Calculated properties

Crystal; Case; Method; Remark; Shortest Hf–O bond [angstrom]; d_max(Hf–O) [angstrom]; Hf–Cl bond length to the adsorbate [angstrom]
HfO2(001) (monoclinic, clean surface); "surface Hf atom (bonded to 5 O, and to Cl of the adsorbate; 0.9 Å below the adsorbate-free surface's top heavy atom) beside intact adsorbed Si2Cl6, coverage = 0.95/nm2"; r2SCAN+rVV10; "the surface is metastable, as it has a lower form; at best metastable, as a reacted form is lower"; 1.98; 2.38; 2.60